Simulation summary

| crystal | symmetry | system | theory | remark | maximum zone-center phonon frequency (no LO-TO splitting) [cm⁻¹] |
|---|---|---|---|---|---|
| LaAg₂ intermetallic | P6/mmm, hexagonal | in the LaCu₂ lattice | r2SCAN | without LO-TO splitting | 271 |
| Ti2CuAl | P4/mmm | - | EAM (force field) | doubtful: it relaxed to a cell whose proportions differ from the given one's by over 8%; without LO-TO splitting | 312 |